We ran r2SCAN on Al3AgY3Si2 (space group #189) and found that its shear modulus is 53.6 GPa, its Young's modulus is 134 GPa, its Poisson ratio is 0.25, its density is 4.75 g/cm³, its hydrostatic bulk modulus is 90.2 GPa and its universal anisotropy index is 0.68. We ran r2SCAN on TiCaS3 (space group #1) and found that its shear modulus is 18.2 GPa, its Young's modulus is 46.8 GPa, its Poisson ratio is 0.28, its density is 2.60 g/cm³, its hydrostatic bulk modulus is 33.3 GPa and its universal anisotropy index is 1.9. We ran r2SCAN on Fe8NbZr3 (space group #160) and found that its shear modulus is 87.2 GPa, its Young's modulus is 217 GPa, its Poisson ratio is 0.25, its density is 7.71 g/cm³, its hydrostatic bulk modulus is 143 GPa and its universal anisotropy index is 0.07. We ran r2SCAN on Sc5Si6 (space group #65) and found that its shear modulus is 69.5 GPa, its Young's modulus is 171 GPa, its Poisson ratio is 0.23, its density is 3.34 g/cm³, its hydrostatic bulk modulus is 105 GPa and its universal anisotropy index is 0.62. When CaNiCuGa (space group R3m) is calculated with r2SCAN, the shear modulus is 32.9 GPa, the Young's modulus is 85.4 GPa, the Poisson ratio is 0.30, the density is 5.25 g/cm³, the hydrostatic bulk modulus is 65.2 GPa and the universal anisotropy index is 2.5. We ran r²SCAN+rVV10 on Ag2MgInTe4 (space group I-4) and found that its shear modulus is 7.2 GPa, its Young's modulus is 20.4 GPa, its Poisson ratio is 0.42, its density is 5.50 g/cm³, its hydrostatic bulk modulus is 43.7 GPa and its universal anisotropy index is 1.3. We ran r²SCAN+rVV10 on BiAuSr (space group #194) and found that its shear modulus is 25.1 GPa, its Young's modulus is 64.6 GPa, its Poisson ratio is 0.29, its density is 9.33 g/cm³, its hydrostatic bulk modulus is 44.3 GPa and its universal anisotropy index is 0.64. We ran r²SCAN+rVV10 on Ba4SbS2 (space group #63) and found that its shear modulus is 17.5 GPa, its Young's modulus is 44.6 GPa, its Poisson ratio is 0.28, its density is 4.55 g/cm³, its hydrostatic bulk modulus is 33.1 GPa and its universal anisotropy index is 0.68. When GdPt2Si2 (space group P4/nmm) is calculated with r2SCAN, the shear modulus is 45.7 GPa, the Young's modulus is 126 GPa, the Poisson ratio is 0.37, the density is 11.6 g/cm³, the hydrostatic bulk modulus is 163 GPa and the universal anisotropy index is 2.5. We ran r2SCAN on Pb3Cu3(PO4)4 (space group C2/c) and found that its shear modulus is 31.7 GPa, its Young's modulus is 82.4 GPa, its Poisson ratio is 0.30, its density is 5.62 g/cm³, its hydrostatic bulk modulus is 66.8 GPa and its universal anisotropy index is 0.46. When Ga2Hf5C3 (space group #166) is calculated with r2SCAN, the shear modulus is 122 GPa, the Young's modulus is 292 GPa, the Poisson ratio is 0.20, the density is 11.4 g/cm³, the hydrostatic bulk modulus is 161 GPa and the universal anisotropy index is 0.04. We ran r2SCAN on Ir2HfBa3O9 (space group #194) and found that its shear modulus is 75.5 GPa, its Young's modulus is 195 GPa, its Poisson ratio is 0.29, its density is 8.94 g/cm³, its hydrostatic bulk modulus is 155 GPa and its universal anisotropy index is 0.07.